[LAK + Landauer transport] the asymmetric 44.4° grain boundary (1 -11 5)/(-1 -1 1) (Σ21) in fcc Cu (remark: the same calculation in r2SCAN missed its lab check): specific resistance = 0.213 fΩ m², mean electron reflection probability (incident from the (1 -11 5) grain) = 20.8 %, mean electron reflection probability (incident from the (-1 -1 1) grain) = 18.1 %, Landauer conductance per area = 0.9134 ×10¹⁵ S/m²
[transition-state theory on optB88-vdW//r²SCAN+rVV10] methylated a-SiO2 slab modeling SiOCH, bearing 2.8 Si-CH3 groups and 1.4 OH groups per nm², Si2Cl6 adsorbed on a full inhibitor layer of (dimethylamino)trimethylsilane (bound by SiMe3(NMe2) + H* → SiC3H9* + C2H7N; 0.7 per nm²), 1.45 nm² supercell (remark: not checked against measurements; one patch of a glass that a learned potential made; the slab may have a lower form; with estimated vibrations): log10 of the rate constant of molecular desorption in s⁻¹ (250 °C) = 11.3, log10 of the rate constant of molecular desorption in s⁻¹ (400 °C) = 12.6